With PBEsol, we obtain for Si: silicon with 1 C added and 3 Si removed, in charge state −2, structure 7dd8a9 an energy relative to the starting structure of -2.11 eV.
Calculations on HfO2: monoclinic HfO2 with 2 C and 2 F added, and 2 O removed, structure cd0741 with r2SCAN yield an energy relative to the starting structure of -1.12 eV.
With PBEsol, we obtain for BN: monolayer hexagonal BN with 2 C and 2 O added, structure 01e4f2 an energy relative to the starting structure of -0.82 eV.
Calculations on SiC: 4H-SiC with 2 C added, structure f4bc42 with r2SCAN yield an energy relative to the starting structure of -5.18 eV.